First-principles data

a mean-field microkinetic model on r2SCAN+rVV10//rev-vdW-DF2 (worse than guessing on published processes) predicts that thermal ALD growth of iridium on Ir(111) using Ir(acac)(CO)<sub>2</sub>–O<sub>2</sub>–H<sub>2</sub> cycles (doses: 10 Pa for 2 s then 100 Pa for 10 s then 100 Pa for 10 s, with 5 s purges, acac: acetylacetonate) (remark: this model missed its lab check; the model has no sink for the precursor's carbon, so any that stays limits growth; no growth of Ir; that may be false, as this functional puts deposition too far uphill) has a net number of Ir atoms deposited per unit area per cycle at 100 °C of 0.11 atoms/nm². a mean-field microkinetic model on rev-vdW-DF2 (worse than guessing on published processes) predicts that thermal ALD of IrSi on Si-terminated IrSi(011) (b < a < c setting) using IrF<sub>6</sub> followed by Si<sub>2</sub>H<sub>6</sub> (doses: 10 Pa for 2 s then 100 Pa for 10 s, with 5 s purges) (remark: this model missed its lab check; saturation is unsure, as dense layers rebuild the surface; by-products leave only because the model's crowding weakens their binding; self-limited growth, off the film's composition; the amount may depend on the film's assumed reach) has a net number of Ir atoms deposited per unit area per cycle at 100 °C of 5.3 atoms/nm², a net number of Si atoms deposited per unit area per cycle at 100 °C of 8.8 atoms/nm², a net number of Ir atoms deposited per unit area per cycle at 200 °C of 7.5 atoms/nm², a net number of Si atoms deposited per unit area per cycle at 200 °C of 13 atoms/nm², a net number of Ir atoms deposited per unit area per cycle at 300 °C of 15 atoms/nm² and a net number of Si atoms deposited per unit area per cycle at 300 °C of 26 atoms/nm².